First-principles data

Al on Si's site near the interface of SiO2 on the polar faces of 4H-SiC (0.6 Å into the 4H-SiC from interface 1, the Si face, (0001), of 4H-SiC against SiO2, at a site bonded to 3 C + 1 O) was studied in hybrid DFT (HSE06) (remark: one site in one model; this method missed its lab check), where its isotropic C-13 hyperfine coupling of the atom with the most spin (charge state 0) equals 28.2 MHz.